| crystal | symmetry | case | method | result |
|---|---|---|---|---|
| HfCoIr2Si4 | Pm | - | PET-OMat-S (machine-learned potential) | shear modulus (Hill average) 69.27 GPa; Young's modulus (Hill average) 177.5 GPa; Poisson's ratio (Hill average) 0.281; longitudinal speed of sound in a polycrystal 4.672 km/s; transverse speed of sound in a polycrystal 2.578 km/s; elastic Debye temperature 349.8 K |
| SiGe | R3m | +2.4% (0001) biaxial strain | PET-MAD-S 1.6 (machine-learned potential) | lowest optical phonon at the zone centre (negative if imaginary) 103.8 cm⁻¹ |